Simulation summary

Crystal & Symmetry & Theory & Result \\
\hline
TbIrSi3 & I4mm & r2SCAN & Drude plasma frequency 4.16 eV; r.m.s. Fermi speed 6.70 ×10⁵ m/s; electrical resistivity times electron MFP 20.0 ×10⁻¹⁶ Ω m²; ω_p,min 4.11 eV; largest principal value of ω_p 4.19 eV; resistivity × MFP along the best axis 18.8 ×10⁻¹⁶ Ω m² \\
kutnahorite (CaMnC2O6) & - & r²SCAN+U & occupation n_3d per Mn atom 5.2; mean energy of the filled manganese 3d states measured from the valence band edge -2.00 eV; occupation n_2p per C atom 1.4; mean energy of the filled carbon 2p states measured from the valence band edge -6.96 eV; occupation n_2p per O atom 4.9; mean energy of the filled oxygen 2p states measured from the valence band edge -4.13 eV \\
LaCaF5 & C2/c, No. 15 & r²SCAN + spin-orbit coupling & hole-band spin splitting 0.00 meV; valence-band spin-splitting coefficient α 0.00 eV Å; magnitude of the conduction-band spin splitting 0.00 meV; conduction-band spin-splitting constant α 0.00 eV Å \\
Bi3InZr5 & P6_3/mcm, No. 193 & r2SCAN & D(E_F) 0.41 per eV per atom \\
CaGeIrO6 & P-31c & r2SCAN & m_h (∥ ab) 2.7 m_e; hole mass parallel to the c-axis 3.5 m_e \\
MnP3O9 (manganese tris(metaphosphate)) & Cc, No. 9 & r²SCAN+U shifted to the HSE06 gap & refractive index in the long-wavelength limit 1.66; ion-clamped dielectric constant 2.77; index of refraction at 589 nm 1.69; long-wavelength birefringence 0.107; optical anisotropy Δn (589 nm) 0.132; reciprocal dispersive power 27 \\
CsAu2SbSe4 & I222 & r²SCAN+rVV10 & mean net atomic charge of Cs from Bader analysis 0.82 e; mean net atomic charge of Au from Bader analysis -0.02 e; mean net atomic charge of Sb from Bader analysis 1.17 e; mean net atomic charge of Se from Bader analysis -0.49 e \\
Fe5Ti3B2 & P4/mbm, No. 127 & r2SCAN & D(E_F) 0.49 per eV per atom \\
Al4GaZn3La2 & P-4m2, No. 115 & r2SCAN & occupation n_5d per La atom 2.5; DOS-weighted average of E − E_F over occupied La 5d states -2.28 eV; occupation n_4f per La atom 0.2; DOS-weighted average of E − E_F over occupied La 4f states -1.67 eV; occupation n_3d per Zn atom 9.9; DOS-weighted average of E − E_F over occupied Zn 3d states -7.75 eV \\
NbZr2C3 & Pnma, No. 62 & r2SCAN & niobium electric field gradient (V_zz) 2.84 ×10²¹ V/m²; EFG asymmetry parameter η at the Nb site 0.87; Nb NQCC (absolute value) 22.0 MHz; highest pure quadrupole resonance frequency of niobium 3.43 MHz \\
RhYbGe & Pnma, No. 62 & r2SCAN & spectral extent of optical hyperbolicity 0.00 eV; average interband contribution to Im(ε) in the 800–2500 nm range 38 \\
MgPb2Br6 & C2/m, No. 12 & r²SCAN+rVV10 & hole effective mass at 3 degrees from the crystallographic a direction 0.68 m_e; b-axis hole mass m_h,b 0.83 m_e; hole effective mass at 3° from the c* axis 2.8 m_e \\
Ta3SeCl7 & P3m1, No. 156 & r²SCAN+rVV10 & E_form -1.5 eV atom⁻¹ \\
AgLa4SiN & Cmcm, No. 63 & r2SCAN & average QTAIM atomic volume of La 25.3 Å^3; average QTAIM atomic volume of Ag 38.6 Å^3; average QTAIM atomic volume of Si 39.6 Å^3; average QTAIM atomic volume of N 15.0 Å^3 \\
NaBH4 & Pnma & r2SCAN & nearest-neighbour B–H distance 1.22 Å; nearest-neighbour Na–H distance 2.36 Å \\
ZrAu3Al2 & P63/mmc & r2SCAN & modulus of rigidity 41.6 GPa; elastic modulus 114 GPa; Poisson ratio 0.37; ρ 11.6 g/cm3; bulk modulus (K) 139 GPa; universal elastic anisotropy index 0.16 \\
Ni4LaP12 & Im-3, No. 204 & r2SCAN & lanthanum electric field gradient (V_zz) 0.00 ×10²¹ V/m²; nickel electric field gradient (V_zz) 0.76 ×10²¹ V/m²; EFG asymmetry parameter η at the Ni site 0.00; Ni NQCC (absolute value) 2.98 MHz; highest pure quadrupole resonance frequency of nickel 1.49 MHz; phosphorus electric field gradient (V_zz) 3.75 ×10²¹ V/m² \\
CoAg2Zn5 & I4/mmm & r2SCAN & E_form 0.0 eV atom⁻¹ \\
Y4Al5Si2 & P2/m & r2SCAN & E_form -0.6 eV atom⁻¹ \\
Bi2Sc3As & Fddd, No. 70 & r²SCAN+rVV10 & orbital-resolved DOS at E_F for Sc 3d (eV⁻¹ per Sc atom) 0.22; orbital-resolved DOS at E_F for Bi 6s (eV⁻¹ per Bi atom) 0.001; orbital-resolved DOS at E_F for Bi 6p (eV⁻¹ per Bi atom) 0.11; orbital-resolved DOS at E_F for As 4s (eV⁻¹ per As atom) 0.001; orbital-resolved DOS at E_F for As 4p (eV⁻¹ per As atom) 0.046 \\
InAuMg3 & Pm-3m, No. 221 & r2SCAN & indium electric field gradient (V_zz) -9.06 ×10²¹ V/m²; EFG asymmetry parameter η at the In site 0.00; In NQCC (absolute value) 169 MHz; highest pure quadrupole resonance frequency of indium 28.2 MHz \\
IrNiCoTi & Pmmm, No. 47 & r2SCAN & modulus of rigidity 118 GPa; elastic modulus 302 GPa; Poisson ratio 0.28; ρ 11.8 g/cm3; bulk modulus (K) 224 GPa; universal elastic anisotropy index 0.63 \\
NiSb3P6O24 & R3, No. 146 & r²SCAN+U & B/G 1.50; P-wave velocity V_P 6.03 km s⁻¹; transverse sound velocity 3.59 km s⁻¹; average sound speed v_avg 3.97 km s⁻¹; Debye temperature θ_D 504 K; minimum phonon thermal conductivity 1.3 W/(m K) \\
W2Mn2Ca3O12 & P1, No. 1 & r²SCAN+U shifted to the HSE06 gap & direct-transition absorption onset at α = 1 × 10⁴ cm⁻¹ 2.86 eV; theoretical blueshift of the absorption onset from the bandgap 0.22 eV; direct-transition absorption onset at α = 10 × 10⁴ cm⁻¹ 4.03 eV; α_dir(589 nm) 0.00 per μm; ideal solar conversion efficiency of a 0.5 micron thick PV cell without phonon-assisted absorption 5.4 % \\